1. hydrogen-passivated silicon (001) surface with 2×1 periodicity, neutral Te atom on Si's site, 2.36 nm² cell: r2SCAN+rVV10 mean length of the Te atom's bonds to the host (in the top atomic layer) 2.70 Å, mean length of the Te atom's bonds to the host (in the second atomic layer) 2.71 Å, mean length of the Te atom's bonds to the host (in the third atomic layer (between the dimer rows)) 2.71 Å, mean length of the Te atom's bonds to the host (in the fourth atomic layer (between the dimer rows)) 2.72 Å, mean length of the Te atom's bonds to the host (in the fourth atomic layer (under a dimer row)) 2.65 Å, mean length of the Te atom's bonds to the host (in the sixth atomic layer) 2.68 Å